With PBE0@PBE, we obtain for gamma-SnF2 (space group P41212) (+2% biaxial strain in the (001) plane, other dimensions held) a calculated bandgap energy of 4.79 eV.

With HSE06@PBE, we obtain for a 2D slab of SnSSe (+2% biaxial strain in its plane) a calculated bandgap energy of 1.62 eV.